Simulation summary

formula; symmetry; functional; remark; calculated minimum direct band gap [eV]; calculated band gap including spin-orbit coupling [eV]
DyAl3C3; P63/mmc; HSE06; 4f levels left out; 1.53; 0.47